Within HSE06, BiGa2S4 [P4/nnc] is found to have a calculated smallest direct band-gap energy Eg,dir of 3.44 eV. Cs3PrSb2O6 [P-3m1, no. 164] was studied in HSE06 (remark: 4f levels left out), where its calculated VBM–CBM gap equals 3.95 eV.